- wurtzite TeZn in P63mc, hexagonal, neutral Te monovacancy, under +1% of biaxial strain in the (0001) plane, 36-atom cell: GGA-PBE average outward displacement of the defect's nearest neighbors -0.073 Å, largest atomic shift in the host crystal 1.299 Å
- C5HfTa4 in C2/m, monoclinic, neutral Ta monovacancy (site 2 of 2), 30-atom cell: GGA-PBEsol average outward displacement of the defect's nearest neighbors 0.066 Å, largest atomic shift in the host crystal 0.113 Å
- ZrSnTe4 in P2/m, neutral Sn-on-Te antisite (next to 2 Sn and 1 Zr), 24-atom cell: PBE+D3(BJ) average outward displacement of the defect's nearest neighbors 0.096 Å, largest atomic shift in the host crystal 0.532 Å
- ordered Bi2Se0.5Te2.5, neutral Bi monovacancy (next to 2 Se and 4 Te) in a sheet, 20-atom cell: GGA-PBEsol (remark: doubtful: the cell, or its vacuum, may be too small for this result) average outward displacement of the defect's nearest neighbors 0.145 Å, largest atomic shift in the host crystal 0.875 Å
- ordered In0.25Al0.75Sb in Amm2, orthorhombic, neutral In monovacancy, 32-atom cell: GGA-PBEsol average outward displacement of the defect's nearest neighbors -0.444 Å, largest atomic shift in the host crystal 0.498 Å
- Al5P4As in I-4, neutral As vacancy, 40-atom cell: GGA-PBE average outward displacement of the defect's nearest neighbors -0.234 Å, largest atomic shift in the host crystal 0.251 Å
- GeSi3C3Sn in P3m1, neutral Sn-on-Ge antisite, 32-atom cell: r²SCAN average outward displacement of the defect's nearest neighbors 0.353 Å, largest atomic shift in the host crystal 0.470 Å
- GaAlPSb in P3m1, neutral Sb-on-P antisite, 36-atom cell: GGA-PBEsol average outward displacement of the defect's nearest neighbors 0.202 Å, largest atomic shift in the host crystal 0.239 Å
- Pb4S2SeTe in P-1, triclinic, neutral S antisite on the Se site, 32-atom cell: GGA-PBEsol average outward displacement of the defect's nearest neighbors -0.059 Å, largest atomic shift in the host crystal 0.069 Å
- polar orthorhombic O2Zr, neutral O monovacancy (4-fold site), 24-atom cell: GGA-PBEsol average outward displacement of the defect's nearest neighbors 0.003 Å, largest atomic shift in the host crystal 0.083 Å
- HfO4Zn2 in Fd-3m, cubic, neutral Zn monovacancy, 28-atom cell: GGA-PBE average outward displacement of the defect's nearest neighbors 0.201 Å, largest atomic shift in the host crystal 0.295 Å
- HfTe2 in P-3m1, trigonal, neutral Hf monovacancy, 27-atom cell: PBE+D3(BJ) average outward displacement of the defect's nearest neighbors -0.011 Å, largest atomic shift in the host crystal 0.031 Å
- WPtPd in Imm2, neutral Pd vacancy, under -1.2% of biaxial strain in the (001) plane (on the ordered crystal's own axes), 27-atom cell: GGA-PBEsol average outward displacement of the defect's nearest neighbors -0.035 Å, largest atomic shift in the host crystal 0.086 Å
- Ga4MgO8Zn in F-43m, cubic, neutral Ga monovacancy, 28-atom cell: GGA-PBE average outward displacement of the defect's nearest neighbors 0.201 Å, largest atomic shift in the host crystal 0.231 Å
- HfSeTe in P3m1, trigonal, neutral Se monovacancy (site 3 of 3), 36-atom cell: PBE+D3(BJ) average outward displacement of the defect's nearest neighbors 0.039 Å, largest atomic shift in the host crystal 0.040 Å
- ordered Sn0.25Si0.25Ge0.5 in R3m, rhombohedral, neutral Ge antisite on the Sn site (site 2 of 2), 32-atom cell: GGA-PBEsol average outward displacement of the defect's nearest neighbors -0.118 Å, largest atomic shift in the host crystal 0.167 Å
- ordered Ge0.125Sn0.875 in P-43m, cubic, neutral Sn monovacancy (next to 4 Sn), 32-atom cell: GGA-PBE average outward displacement of the defect's nearest neighbors -0.559 Å, largest atomic shift in the host crystal 0.590 Å
- NbSi3C4 in R3m, neutral Nb-on-Si antisite (site 1 of 3), 32-atom cell: r²SCAN average outward displacement of the defect's nearest neighbors 0.130 Å, largest atomic shift in the host crystal 0.191 Å
- CoMnSb6 in C2/m, monoclinic, neutral Co antisite on the Mn site, 32-atom cell: GGA-PBEsol average outward displacement of the defect's nearest neighbors -0.046 Å, largest atomic shift in the host crystal 0.054 Å
- HfSi4Ta2Zr in Pmm2, orthorhombic, neutral Ta antisite on the Zr site, 32-atom cell: r²SCAN average outward displacement of the defect's nearest neighbors -0.041 Å, largest atomic shift in the host crystal 0.077 Å
- Hf2InC MAX phase in P63/mmc, neutral Hf-on-In antisite, 32-atom cell: GGA-PBE average outward displacement of the defect's nearest neighbors 0.003 Å, largest atomic shift in the host crystal 0.042 Å
- Mo4S3Se4Te in Cm, monoclinic, neutral Se antisite on the S site (site 3 of 3), 24-atom cell: PBE+D3(BJ) average outward displacement of the defect's nearest neighbors 0.020 Å, largest atomic shift in the host crystal 0.022 Å
- MnNi6Se8 in Fm-3m, cubic, neutral Se monovacancy (5-fold site), 30-atom cell: GGA-PBE average outward displacement of the defect's nearest neighbors 0.187 Å, largest atomic shift in the host crystal 0.446 Å
- Ir3Rh in I4/mmm, tetragonal, neutral Rh antisite on the Ir site (site 1 of 2), 32-atom cell: GGA-PBEsol average outward displacement of the defect's nearest neighbors 0.002 Å, largest atomic shift in the host crystal 0.003 Å
- C3N5Zr8 in P1, triclinic, neutral C monovacancy (site 3 of 3), 32-atom cell: GGA-PBEsol average outward displacement of the defect's nearest neighbors 0.081 Å, largest atomic shift in the host crystal 0.100 Å
- CTaW in P3m1, trigonal, neutral Ta monovacancy, 27-atom cell: GGA-PBE average outward displacement of the defect's nearest neighbors 0.014 Å, largest atomic shift in the host crystal 0.069 Å
- ordered Ge1.5Si1.5N4 in C2, monoclinic, neutral N monovacancy (site 3 of 4), 28-atom cell: GGA-PBEsol average outward displacement of the defect's nearest neighbors -0.056 Å, largest atomic shift in the host crystal 0.285 Å
- ordered Zr0.5Ti0.5Si2 in Amm2, orthorhombic, neutral Si monovacancy (site 1 of 4), 30-atom cell: GGA-PBEsol average outward displacement of the defect's nearest neighbors -0.059 Å, largest atomic shift in the host crystal 0.294 Å
- CoMgO2 in Pmn21, orthorhombic, neutral Co monovacancy, 32-atom cell: GGA-PBE (remark: not the ground state) average outward displacement of the defect's nearest neighbors 0.299 Å, largest atomic shift in the host crystal 0.365 Å
- GeMgO4Sn2 in Pm, monoclinic, neutral Sn monovacancy (site 1 of 2), 32-atom cell: rVV10 average outward displacement of the defect's nearest neighbors 0.635 Å, largest atomic shift in the host crystal 2.176 Å
- AlInO3 in R32, rhombohedral, neutral In monovacancy, 40-atom cell: GGA-PBEsol average outward displacement of the defect's nearest neighbors 0.132 Å, largest atomic shift in the host crystal 0.466 Å
- tetragonal scheelite IKO4, neutral I monovacancy, 24-atom cell: GGA-PBE average outward displacement of the defect's nearest neighbors -0.475 Å, largest atomic shift in the host crystal 1.346 Å